With GGA-PBEsol, we obtain for GaAlPt$_{2}$NiTi (space group Pmm2) (0% unlike-species pairs, Pmm2 ordering) a density of states within about 0.4 eV of the Fermi level of 0.673 states/eV per atom.
With Stillinger-Weber (force field), we obtain for ordered ZnS$_{0.25}$Se$_{0.75}$ (space group Amm2) (uniaxial strain ε = -1.5% along [010]) an energy relative to the unstrained cell of 1.380 meV/atom and a uniaxial stress, positive in tension of -1.352 GPa.
Calculations on Fe$_{2}$B (space group I4/mcm) (under biaxial strain of -1.2% in the (001) plane) with TM yield a magnetic moment of 1.22 μB/atom. Experiment gives unstrained Fe2B (CuAl2 type, I4/mcm) a saturation moment per atom of 1.27 μB.
Calculations on AgSb$_{2}$Br$_{12}$ (space group P$\bar{1}$) (under biaxial strain of -1.2% in the (001) plane) with r2SCAN+D3(BJ) yield a density of states within about 0.4 eV of the Fermi level of 0.446 states/eV per atom, an energy relative to the unstrained cell of 0.811 meV/atom and a mean in-plane stress, positive in tension of -0.344 GPa.
With MN12-SX, we obtain for CuAg (space group P4/mmm) (uniaxial strain ε = +1% along [100]) (remark: doubtful) a mean Fermi velocity of 15.06 10⁵ m/s.
Calculations on Co$_{3}$Ti$_{3}$GeSi$_{2}$ (space group P$\bar{6}$) (uniaxial strain ε = +1.5% along [0001]) with GGA-PBEsol yield a density of states within about 0.2 eV of the Fermi level of 0.722 states/eV per atom, an energy relative to the unstrained cell of 1.571 meV/atom and a uniaxial stress, positive in tension of 3.021 GPa.
With r2SCAN-L, we obtain for cabriite (SnCuPd$_{2}$) a density of states within about 0.4 eV of the Fermi level of 0.460 states/eV per atom.
Calculations on Y$_{2}$SO$_{6}$ (space group I$\bar{4}$2m) with MACE-MPA-0 (machine-learned potential) yield a formation energy of -2.81 eV/atom.
Calculations on Cd5HgS3Te3 (space group Cm) with HSE yield a volume of 30.2 Å³/atom.
Calculations on KCN (space group R3m) (at 5 GPa) with LDA yield a theoretical smallest direct gap of 5.393 eV.
With LDA, we obtain for C$_{28}$H$_{12}$F$_{4}$N$_{4}$O$_{2}$S$_{2}$ (space group P$\bar{1}$) (under 4 GPa pressure) (remark: doubtful: the gap is so narrow that the bands may be inverted) a hole mass (harmonic mean over directions) of 0.774 m_e.
Calculations on SiSe$_{2}$ (space group Pa$\bar{3}$) with r2SCAN+D3(BJ) (remark: doubtful) yield a lattice constant a of 6.121 Å.